Computed values

According to revPBE, a slab model of the (110) surface of gallium(III) antimonide (film thickness ~9 Å) has a computed minimum vertical band gap of 0.964 eV.